Calculated properties

CaTiO3(001)/ZnSnP2(110) interface, lattice match 2
functional: r2SCAN+rVV10 with HSE06 band edges
valence band discontinuity ΔE_v (positive if higher in CaTiO3): -3.81 eV
conduction band discontinuity ΔE_c (positive if higher in CaTiO3): -1.60 eV

β-Ga2O3/β-Al0.75In0.25GaO3 heterojunction on β-Ga2O3(010)
functional: a dielectric-dependent hybrid+SOC
conduction band discontinuity ΔE_c (positive if higher in β-Al0.75In0.25GaO3): 0.518 eV
calculated energy gap of β-Ga2O3: 5.04 eV
calculated energy gap of β-Al0.75In0.25GaO3: 5.54 eV

SnS/Cu2WS4 vdW heterojunction
functional: r2SCAN+rVV10 with HSE06 band edges
conduction band discontinuity ΔE_c (positive if higher in SnS): 0.783 eV

In(101) on HfO2(110) (polar orthorhombic hafnia structure)
functional: r2SCAN+rVV10 with HSE06 band edges
n-type SBH: 2.33 eV

Pm-3m CsPbCl3(110) on Cmc21 BaMgF4(010)
functional: r2SCAN+rVV10
separation work: 0.357 J m⁻²
shortest interatomic distance across the interface: 2.78 Å
interfacial dipole energy: 0.540 eV

CaSe(100)/Cu2WS4(001) interface
functional: r2SCAN+rVV10 with HSE06 band edges
valence band discontinuity ΔE_v (positive if higher in CaSe): 1.06 eV
conduction band discontinuity ΔE_c (positive if higher in CaSe): 1.60 eV

(10-1)-oriented RuEuSi2 surface (P21/m)
functional: DFT-r2SCAN
vacuum work function: 2.8 eV

Pd7Se2(001)/MgAl2O4(110)
functional: r2SCAN+rVV10
shortest interatomic distance across the interface: 2.09 Å
interfacial dipole energy: 0.355 eV

AlCo4Mn3 (I4/mmm)
functional: DFT-r2SCAN
E_form: -0.2 eV/atom

(111)-oriented W7Ti surface (P4/mmm)
functional: DFT-r2SCAN
E_surf: 3.8 J m⁻²

Al0.3125Ga0.6875As0.6875P0.3125/GaAsP (P fraction 0.375) heterojunction on GaAs(001)
functional: HSE06+SOC
conduction band discontinuity ΔE_c (positive if higher in GaAs0.625P0.375): -0.0997 eV
valence band discontinuity ΔE_v (positive if higher in Al0.3125Ga0.6875As0.6875P0.3125): -0.165 eV
calculated energy gap of Al0.3125Ga0.6875As0.6875P0.3125: 1.87 eV
calculated energy gap of GaAs0.625P0.375: 1.61 eV

cadmium in platinum at 550 K
functional: DFT-r2SCAN
ΔE_seg (deepest site): -0.500 eV
change in crystal volume due to one solute atom: 2.81 Å^3

MgTa/amorphous Al2O3 interface
functional: DFT-r2SCAN
remark: a learned potential made the glass; this method failed a lab check: effective work function on HfO₂
EWF: 3.48 eV

ZrSe2 on SiH
functional: r2SCAN+rVV10 with HSE06 band edges
remark: this method failed a lab check: barrier for holes
valence band discontinuity ΔE_v (positive if higher in SiH): 0.461 eV

Ca2Sn(001)/ferroelectric orthorhombic HfO2(100)
functional: r2SCAN+rVV10
separation work: 1.23 J m⁻²
shortest interatomic distance across the interface: 2.24 Å
interfacial dipole energy: -0.934 eV

hexagonal C(0001)/CaUO4(01-12)
functional: r2SCAN+rVV10
remark: this method failed a lab check: work of separation
separation work: 0.338 J m⁻²

GaMgLa (P-62m)
functional: DFT-r2SCAN
calculated band-gap energy: 0.0 eV

β-AlGaO3/β-(Al0.125Ga0.875)2O3 heterojunction on β-Ga2O3(010)
functional: a dielectric-dependent hybrid+SOC
conduction band discontinuity ΔE_c (positive if higher in β-(Al0.125Ga0.875)2O3): -0.825 eV
calculated energy gap of β-AlGaO3: 6.12 eV
calculated energy gap of β-(Al0.125Ga0.875)2O3: 5.24 eV

Pnma MoO3(100) on F-43m InP(100)
functional: r2SCAN+rVV10
shortest interatomic distance across the interface: 1.63 Å

Al(111)/Ti2O3(0001), lattice match 3
functional: r2SCAN+rVV10
separation work: 1.82 J m⁻²
shortest interatomic distance across the interface: 2.86 Å
contact potential difference (CPD): 0.694 eV

SnS2/GaS vdW heterojunction
functional: r2SCAN+rVV10 with HSE06 band edges
remark: this method failed a lab check: barrier for holes
valence band discontinuity ΔE_v (positive if higher in GaS): 0.569 eV

SrS(100)/tetragonal GeO2(100) interface, lattice match 3
functional: r2SCAN+rVV10 with HSE06 band edges
valence band discontinuity ΔE_v (positive if higher in SrS): 3.78 eV
conduction band discontinuity ΔE_c (positive if higher in SrS): 3.44 eV

Mg3Sb2(10-11)/InP(110) interface
functional: r2SCAN+rVV10 with HSE06 band edges
valence band discontinuity ΔE_v (positive if higher in Mg3Sb2): 0.900 eV
conduction band discontinuity ΔE_c (positive if higher in Mg3Sb2): 0.0355 eV

Tl2PtCl6(111)/WSe2(0001)
functional: r2SCAN+rVV10
separation work: 0.360 J m⁻²
shortest interatomic distance across the interface: 3.66 Å
interfacial dipole energy: 0.255 eV

P63/mmc NbSe2(0001) on I4/mmm Bi2O2Se(101)
functional: r2SCAN+rVV10
remark: this method failed a lab check: work of separation
separation work: 0.436 J m⁻²

a-SiO2/a-HfO2 (oxide layer: 75% Sc + 25% Hg)
functional: DFT-r2SCAN
remark: a learned potential made the glass
threshold-voltage change (ΔV_TH): -0.305 V
extra thickness: 2.19 Å
ΔE per cation vs. crystalline oxide: 0.176 eV

HgCdSe (Hg fraction 0.0625)/ZnCdTe (Zn fraction 0.875) heterojunction on GaSb(110)
functional: HSE06+SOC
conduction band discontinuity ΔE_c (positive if higher in Zn0.875Cd0.125Te): 1.33 eV
valence band discontinuity ΔE_v (positive if higher in Hg0.0625Cd0.9375Se): -0.744 eV
calculated energy gap of Hg0.0625Cd0.9375Se: 1.26 eV
calculated energy gap of Zn0.875Cd0.125Te: 1.85 eV

K2PdCl4(100)/InP(111)B interface, lattice match 2
functional: r2SCAN+rVV10 with HSE06 band edges
valence band discontinuity ΔE_v (positive if higher in K2PdCl4): -2.08 eV
conduction band discontinuity ΔE_c (positive if higher in K2PdCl4): -0.413 eV

PtO2(010)/YBO3(100) interface
functional: r2SCAN+rVV10 with HSE06 band edges
valence band discontinuity ΔE_v (positive if higher in PtO2): 1.18 eV
conduction band discontinuity ΔE_c (positive if higher in PtO2): -3.82 eV

CaF2(110)/Si3Ge(112) [diamond structure (110)] interface
functional: r2SCAN+rVV10 with HSE06 band edges
valence band discontinuity ΔE_v (positive if higher in CaF2): -6.83 eV
conduction band discontinuity ΔE_c (positive if higher in CaF2): 1.84 eV

R3m MoS2(0001) on P-3m1 BaMg2As2(10-11)
functional: r2SCAN+rVV10 with HSE06 band edges
valence band discontinuity ΔE_v (positive if higher in MoS2): -0.927 eV
conduction band discontinuity ΔE_c (positive if higher in MoS2): -1.09 eV

P4/nmm SmSF(001) on Fm-3m K2S(111)
functional: r2SCAN+rVV10
separation work: 0.244 J m⁻²
shortest interatomic distance across the interface: 3.33 Å
interfacial dipole energy: 1.66 eV